| Formula | Space group | Method | Remark | Result |
|---|---|---|---|---|
| HfPtO₄ | I4₁md | r2SCAN | - | lowest optical phonon at the zone centre (negative if imaginary) 87.25 cm⁻¹ |
| Ba₃La | P6̄m2 | LDA | - | energy of formation 0.10 eV per atom |
| H₂InCl₅ | P1 | r2SCAN+D3(BJ)+SOC | - | theoretical smallest direct gap 3.970 eV |
| ScCoH₆ | R3̄m | GAM | without LO-TO splitting | top optical phonon 1873 cm⁻¹ |